DFT results

formula; space group; system; theory; result
AlBNP; Pmc2₁, no. 26; -; LDA; average volume per atom 11.3 Å^3/atom
ordered BaGa₀.₅Al₀.₅; R3m, no. 160; +4.5% biaxial strain in the (0001) plane; PBEsol; "average DOS within approximately ±0.2 eV of the Fermi level 0.822 states/eV per atom; energy difference ΔE with respect to the unstrained lattice 30.29 meV atom⁻¹; mean in-plane stress σ∥ (positive = tensile) 2.525 GPa"
YGaAl₃N₅; Imm2, no. 44; +1.5% biaxial strain in the (100) plane; HSE06; theoretical direct band gap 3.176 eV
Sc₆In₂O; Fm3̄m, no. 225; -; MACE-MPA-0 (machine-learned potential); average volume per atom 20.4 Å^3/atom